The etch step (*Ge)GeF3 + H2O(g) → *GeH + GeF3(OH)(g) (H2O breaking the last Ge-Ge back bond; once the site has reacted with 2 HF) on hydrogen-terminated germanium (111) with one Ge-H bond per top-layer atom (cell area 1.25 nm²) was studied in transition-state theory on r²SCAN+rVV10 (remark: this method missed its lab check on barriers), where its base-10 logarithm of the reaction rate in s⁻¹ per unoccupied site, starting from the gaseous reactant at 1 Torr and 25 °C equals -23.0, its base-10 logarithm of the reaction rate in s⁻¹ per unoccupied site, starting from the gaseous reactant at 1 Torr and 250 °C equals -11.6, its base-10 logarithm of the reaction rate in s⁻¹ per unoccupied site, starting from the gaseous reactant at 1 Torr and 600 °C equals -5.3, its log10 of the rate constant in s⁻¹ for reaction from the adsorbed state at 25 °C equals -18.8, its log10 of the rate constant in s⁻¹ for reaction from the adsorbed state at 250 °C equals -5.6 and its log10 of the rate constant in s⁻¹ for reaction from the adsorbed state at 600 °C equals 1.5. The reaction O-GaEt2* + H2 → O-GaHEt* + C2H6 (co-reactant's ligand exchange; following O-H* + GaEt3 → O-GaEt2* + C2H6; the grafted Ga is bonded to one O and one OH of the surface) on α-cristobalite SiO2(101) with a single-silanol density of 4.9 nm⁻² (cell area 1.63 nm²) was studied in transition-state theory on rev-vdW-DF2//r²SCAN+rVV10 (remark: r2SCAN+rVV10 missed its lab check on barriers), where its base-10 logarithm of the forward reaction rate (s⁻¹ per vacant site) for the gaseous reactant at 1 Torr and 100 °C equals -19.7, its base-10 logarithm of the forward reaction rate (s⁻¹ per vacant site) for the gaseous reactant at 1 Torr and 200 °C equals -14.6, its base-10 logarithm of the forward reaction rate (s⁻¹ per vacant site) for the gaseous reactant at 1 Torr and 300 °C equals -11.3 and its base-10 logarithm of the forward reaction rate (s⁻¹ per vacant site) for the gaseous reactant at 1 Torr and 400 °C equals -8.9. Within transition-state theory on HSE06-D3(BJ)//r²SCAN+rVV10, the reaction O-ZnEt* + H2O → O-Zn(OH)* + C2H6 (co-reactant's ligand exchange; following O-H* + ZnEt2 → O-ZnEt* + C2H6; the grafted Zn is bonded to one O and two OH of the surface) on α-Al2O3(0001) hydroxylated to 15.3 bridging OH/nm² (cell area 1.37 nm²) (remark: r2SCAN+rVV10 missed its lab check on barriers; the reference surface relaxed to a lower form) is found to have a base-10 logarithm of the forward reaction rate (s⁻¹ per vacant site) for the gaseous reactant at 1 Torr and 100 °C of -7.0, a base-10 logarithm of the forward reaction rate (s⁻¹ per vacant site) for the gaseous reactant at 1 Torr and 200 °C of -5.0, a base-10 logarithm of the forward reaction rate (s⁻¹ per vacant site) for the gaseous reactant at 1 Torr and 300 °C of -3.6, a base-10 logarithm of the forward reaction rate (s⁻¹ per vacant site) for the gaseous reactant at 1 Torr and 400 °C of -2.6, a log10 of the rate constant (s⁻¹) for reaction from the adsorbed state at 100 °C of -4.6 and a log10 of the rate constant (s⁻¹) for reaction from the adsorbed state at 200 °C of -0.9.